First-principles data

Q: What does DFT-r2SCAN give for Fe1 Mn4 Ni5 (P2/m) (remark: doubtful: it includes the strain energy of another functional's geometry)?
A: The mixing enthalpy with respect to R-3m Mn2Fe3 and R-3m Mn2Ni3 is -50.58 meV atom⁻¹.